Simulation summary

According to RPBE//r2SCAN+rVV10, the etch step *Al + *OH + HBr(g) → *Al-Br + H2O(g) (HBr turning OH into H2O) on amorphous Al2O3 with 7.2 OH per nm² (1.11 nm² cell) (remark: not checked against measurements; a better way to the gas may need less; a higher saddle may lie on the way; a lower path may exist; one patch of a glass that a learned potential made; other bonds change too; the saddle covers only a later part of the step; the surface is metastable, as it has a lower form) has an overall barrier including desorption (largest rise from any state to a later one) of 0.19 eV.